Computed values

ordered Cs0.2Rb0.8F [#12] was studied in r2SCAN+rVV10, where its net magnetic moment μ equals 0.00 μB per atom.
Within vdW-DF-cx, LaBiOS2 [P4/nmm] is found to have a net magnetic moment μ of 0.00 μB per atom.
VReO6 [#146] was studied in r2SCAN+rVV10, where its net magnetic moment μ equals 0.00 μB per atom.
Within DFT-r2SCAN, Sr2Ir3Zn [#194] (remark: the magnetic order is undecided) is found to have a net magnetic moment μ of 0.18 μB per atom.